First-principles data

r2SCAN gives AlCo (space group No. 221) (in tension along [100], other stresses relaxed) (remark: run without spin, though a magnetic state lies lower at the highest stress) a stiffness of the softest long-wavelength acoustic wave (at 22.5% tensile strain) of 29.0 GPa and a stiffness of the softest long-wavelength acoustic wave (at 25% tensile strain) of 36.2 GPa.
r2SCAN predicts that Al3Sc (space group Pm-3m) (L12 structure, in tension along [210], other stresses relaxed) has a stiffness of the softest long-wavelength acoustic wave (at 15% tensile strain) of 9.2 GPa.